HSE06 on r²SCAN geometries gives a metal with a share of the trapped electrons at an O vacancy holding one H (charge -1; with two electrons trapped on metals) in a-GaZnO (Ga:Zn = 1:2) (remark: such values missed their lab check; a learned potential made the glass; some sites may ionize in a larger cell; some sites include a lasting rearrangement of the glass; most sites are probably less stable than at charge +1) an arithmetic mean of the unsigned ⁷¹Ga quadrupole couplings C_Q (eQV_zz/h) at 18 such gallium sites of 27.1 MHz, a minimum absolute ⁷¹Ga quadrupolar coupling constant C_Q among 18 sites where that atom is Ga of 14.7 MHz, an upper end of the range of unsigned ⁷¹Ga quadrupole couplings C_Q at 18 such gallium sites of 48.8 MHz and a 1σ site-to-site scatter of the unsigned ⁷¹Ga quadrupole coupling C_Q (e²qQ/h) for 18 sites where the atom in question is Ga of 7.9 MHz.